DFT results

* AgZnAsO4 (I-4), (100) surface, 12.4 Å film: DFT (r2SCAN) calculated energy gap 1.6 eV
* RhMgF6 (R-3, no. 148), substitutional Sb on the Rh site, 1/4 substitution: EV93 net spin magnetization integrated over the cell 2.001 μB, largest on-site spin moment 0.473 μB